ordered Ta1.5Nb0.5W [P4/mmm] by SevenNet-l3i5 (machine-learned potential) -> lowest zone-center optical phonon frequency (negative if imaginary) 60.17 cm^-1